Calculated properties

Ga3 In2 N6 Sc1 (P3m1), Ge at the N position (next to 3 Ga and 1 Sc), 1 out of 24 | AM05 (remark: doubtful) | total magnetization of the cell 0.020 μ_B | largest single-site spin moment (m_max) 0.007 μ_B
ordered SiS0.5Se1.5 (Cm), Sb at the Si position, 12.5% Sb doping | r2SCAN+D3(BJ) (remark: doubtful: the k-mesh, or the interpolation on it, may be too coarse) | total magnetization of the cell 0.333 μ_B | largest single-site spin moment (m_max) 0.081 μ_B